Computed values

Mo₃Zn₃N(111) (Fd3̄m, #227) by r2SCAN meta-GGA → surface energy per unit area 2.07 J/m²
HgZn₇Sn₈As₁₆(213) (I4̄, #82) by r2SCAN meta-GGA → surface energy per unit area 0.73 J/m²
Sc16CrAl47 (I4/mmm), (001) surface by r2SCAN meta-GGA → surface energy per unit area 1.48 J/m²
PN₉S(010) (P2₁/c, #14) by r2SCAN+rVV10 → surface energy per unit area 0.10 J/m²
Y2Zn16In (R3m), (11-20) surface by r2SCAN meta-GGA → surface energy per unit area 1.14 J/m²
TiV₂O₄(100) (Fd3̄m, #227) by r2SCAN+U+rVV10 → surface energy per unit area 2.03 J/m²
Bi4As3S (Pm), (011) surface by r2SCAN+rVV10 → surface energy per unit area 0.41 J/m²
NiIr14 (P42/mnm), (111) surface, no spin by r2SCAN meta-GGA (remark: perhaps lowered by a distortion) → surface energy per unit area 1.84 J/m²